Simulation summary

InGaZnO4 quenched into the amorphous state at 270 K ps⁻¹, Ga atom (bonded to 4 O; 3.75 Å from the defect) at an O vacancy (charge +2; the missing O was bonded to 1 In, 1 Ga and 1 Zn; nearest metals Zn at 1.7 Å, In at 2.1 Å, Ga at 2.9 Å, Zn at 3.2 Å and Zn at 3.5 Å) by HSE06 on r2SCAN geometries (remark: such values missed their lab check; a learned potential made the glass; includes a lasting rearrangement of the glass) => quadrupole coupling C_Q of ⁷¹Ga 12.5 MHz
amorphous In-Ga oxide (In:Ga = 1:1), Ga atom (bonded to 4 O at 1.80 to 1.91 Å) (the higher in coupling of 2 such), defect-free, quenched sample 1 by HSE06 on r2SCAN geometries (remark: such values missed their lab check; a learned potential made the glass) => quadrupole coupling C_Q of ⁷¹Ga -17.8 MHz
amorphous In-Ga-Zn-O (In:Ga:Zn = 4:2:3), Ga atom (bonded to 5 O at 1.84 to 2.08 Å), quenched sample no. 1, free of defects by LAK on r2SCAN geometries (remark: such values missed their lab check; a learned potential made the glass; the sign means little, as η is near 1) => quadrupole coupling C_Q of ⁷¹Ga -18.9 MHz
amorphous In-Ga-Zn-O (In:Ga:Zn = 2:1:3), Ga atom (bonded to 5 O at 1.82 to 2.15 Å), quenched sample no. 2, free of defects by HSE06 on r2SCAN geometries (remark: such values missed their lab check; a learned potential made the glass) => quadrupole coupling C_Q of ⁷¹Ga -31.7 MHz
amorphous In-Ga-Zn oxide (In:Ga:Zn = 1:1:2), Ga atom (bonded to 4 O; 3.98 Å from the defect) at interstitial H (charge +1; as a hydroxyl; nearest metals Zn at 2.4 Å, Zn at 2.6 Å, Zn at 2.9 Å, In at 2.9 Å and In at 3.4 Å) by LAK on r2SCAN geometries (remark: such values missed their lab check; a learned potential made the glass) => quadrupole coupling C_Q of ⁷¹Ga -9.6 MHz
am-Ga2O3, Ga atom (bonded to 5 O at 1.82 to 2.19 Å), quenched sample no. 3, free of defects by HSE06 on r2SCAN geometries (remark: such values missed their lab check; a learned potential made the glass; the sign means little, as η is near 1) => quadrupole coupling C_Q of ⁷¹Ga 22.1 MHz
amorphous In-Ga-Zn-O (In:Ga:Zn = 5:1:6), Ga atom (with a share of the trapped electrons; neighbours O at 1.82, 1.91, 2.02 and 2.03 Å; nearest metal In at 2.85 Å; 1.67 Å from the defect) at an O vacancy (charge 0; the missing O was bonded to 1 In, 1 Ga and 2 Zn; nearest metals Ga at 1.7 Å, In at 1.8 Å, Zn at 1.9 Å, Zn at 2.8 Å and Zn at 2.9 Å) by LAK on r2SCAN geometries (remark: such values missed their lab check; a learned potential made the glass) => quadrupole coupling C_Q of ⁷¹Ga -9.6 MHz, field-gradient asymmetry η 0.61
amorphous GaZnO_x (Ga/Zn = 2/1), Ga atom (bonded to 4 O at 1.83 to 1.85 Å), quenched sample no. 2, free of defects by LAK on r2SCAN geometries (remark: such values missed their lab check; a learned potential made the glass) => quadrupole coupling C_Q of ⁷¹Ga 9.5 MHz
amorphous In-Ga-Zn-O (In:Ga:Zn = 1:4:1), Ga atom (neighbours O at 1.86, 1.90, 1.94 and 2.10 Å; H at 1.67 Å; nearest metal Ga at 2.99 Å; 1.67 Å from the defect) at an O vacancy holding two H (charge +2; as one H on metal and a hydroxyl; the missing O was bonded to 1 In and 2 Ga; nearest metals Ga at 1.6 Å, Ga at 2.0 Å, In at 2.6 Å, Ga at 3.2 Å and Ga at 3.3 Å) by HSE06 on r2SCAN geometries (remark: such values missed their lab check; a learned potential made the glass) => quadrupole coupling C_Q of ⁷¹Ga -16.8 MHz, field-gradient asymmetry η 0.40
amorphous In-Ga-Zn oxide (In:Ga:Zn = 1:3:2), Ga atom (neighbours O at 1.90, 1.95, 1.98 and 2.03 Å; H at 1.69 Å; nearest metal Zn at 2.82 Å; 1.69 Å from the defect) at an O vacancy holding one H (charge -1; as H on metal; the missing O was bonded to 1 Ga and 3 Zn; nearest metals Ga at 1.6 Å, Zn at 1.6 Å, Ga at 2.0 Å, Ga at 3.2 Å and Ga at 3.3 Å) by HSE06 on r2SCAN geometries (remark: such values missed their lab check; a learned potential made the glass; it may ionize in a larger cell; metals trap two of the electrons, and in HSE06 such forms are almost never as stable as charge +1) => quadrupole coupling C_Q of ⁷¹Ga -20.4 MHz, field-gradient asymmetry η 0.78
amorphous In-Ga-Zn-O (In:Ga:Zn = 1:2:1), Ga atom (bonded to 5 O at 1.86 to 2.01 Å), quenched sample no. 3, free of defects by r2SCAN (remark: such values missed their lab check; a learned potential made the glass) => quadrupole coupling C_Q of ⁷¹Ga 7.9 MHz, field-gradient asymmetry η 0.55
amorphous GaZnO_x (Ga/Zn = 1/2), Ga atom (bonded to 4 O at 1.81 to 1.88 Å) (the lower in coupling of 2 such), quenched sample no. 1, free of defects by HSE06 on r2SCAN geometries (remark: such values missed their lab check; a learned potential made the glass) => quadrupole coupling C_Q of ⁷¹Ga 11.7 MHz